Computed values

According to r²SCAN, Sc9NbGe6 in No. 1 (intermediate pair) has a shortest Nb···Nb pair distance d_min of 3.294 Å.
At the PBEsol level, Ti5NbNi6Ag3 in No. 8 (short dopant–dopant distance) shows a shortest Nb···Nb pair distance d_min of 3.000 Å.
At the PBEsol level, NbNi17 in No. 12 (intermediate pair) shows a shortest Nb···Nb pair distance d_min of 3.494 Å.
According to r²SCAN, Hf7NbRh2Zn2 in No. 99 (intermediate pair) has a shortest Nb···Nb pair distance d_min of 4.590 Å.
According to r²SCAN, Ir4NbSn7 in No. 227 (well-separated dopants) has a shortest Nb···Nb pair distance d_min of 5.470 Å.